Computed values

We ran r²SCAN on Ba6RhPdIn (P312, No. 149) and found that its average interband ε₂ between 800 and 2500 nm is 23.

When marcasite-type RuSb2 is calculated with r2SCAN shifted to the HSE06 gap, the calculated absorption onset energy minus bandgap is 0.58 eV, the direct absorption edge (α = 10 μm⁻¹) is 1.27 eV, the optical absorption coefficient for vertical transitions at a wavelength of 589 nm is 19 per μm and the ideal solar conversion efficiency of a 0.5 micron thick PV cell without phonon-assisted absorption is 9.4 %.

We ran r²SCAN on the 57Fe Mössbauer resonance in TlFeC3O4N (P213, No. 198) and found that its isomeric shift of Fe referred to alpha iron is -0.35 mm/s, its Fe quadrupole splitting is 0.22 mm/s, its principal component of the electric field gradient at the iron site is 1.31 ×10²¹ V/m² and its EFG asymmetry (Fe) is 0.00.

We ran r²SCAN on Sr2Pd6AlP (R-3m, No. 166) and found that its absorption cross section per particle volume (C_abs/V) for a small sphere immersed in water, 400 to 700 nm is 19 μm²/μm³ and its absorption cross section per particle volume (C_abs/V) for a small sphere immersed in water, 700 to 1350 nm is 5.4 μm²/μm³.

When Fe5Co2 (R-3m) is calculated with r²SCAN, the average Bader volume per Fe atom is 11.3 Å³ and the average Bader volume per Co atom is 11.9 Å³.

When BaCoIO6 (P312, No. 149) is calculated with r²SCAN, the splitting of the top two valence bands is 0.03 eV.

We ran r2SCAN+U shifted to the HSE06 gap on LaCeO2Cl2 (P4mm, No. 99) and found that its RI at 589 nm (polarization ⊥ c) is 1.96 and its refractive index n in the crystallographic c direction at λ = 589 nm is 1.93.

We ran HSE06 on K2MgMo2O8·2H2O (P-1) and found that its calculated min. direct gap is 5.95 eV and its bandgap calculated with spin–orbit coupling (SOC) is 5.91 eV.

When ZrZn (Pnma, No. 62) is calculated with r²SCAN, the lightness in the CIE L*a*b* color space is 78, the color coordinate a* is 2, the CIELAB b* (+ yellow, − blue) is -1 and the C* (CIELAB color) is 2.

When C5H7N11O6 (P-1, No. 2) is calculated with r2SCAN+rVV10, the formation energy per atom is -0.06 eV atom⁻¹.

When Sr2MgAu3As4 (P-4m2, No. 115) is calculated with r²SCAN, the ε_2^inter(0.5 eV) is 18, the ε_2^inter(0.75 eV) is 13, the ε_2^inter(1 eV) is 5.9, the ε_2^inter(1.25 eV) is 7.1, the ε_2^inter(1.5 eV) is 9.2 and the ε_2^inter(2 eV) is 12.

We ran r²SCAN on Li3CuS2 (Ibam) and found that its average Bader volume per Li atom is 3.6 Å³, its average Bader volume per Cu atom is 18.2 Å³ and its average Bader volume per S atom is 33.6 Å³.